[r²SCAN+rVV10] Cp2Ru on the bare (100) surface of ZrN, not dissociated, surface concentration 0.73E14 cm-2 (remark: this method missed its lab check; partly dissociated, with a bond stretched by over 18%): E_ads (negative for stable adsorption) = -2.09 eV